{"formula": "cubic Na3SrNb4O12", "sg": "Im-3", "xc": "a calculation of the electrons' pair interaction (RPA screening on LDA's bands)", "screened Coulomb repulsion μ": 0.28}
{"formula": "CdI2-type TiTe2", "xc": "a calculation of the electrons' pair interaction (RPA screening on LDA's bands)", "screened Coulomb repulsion μ": 0.31}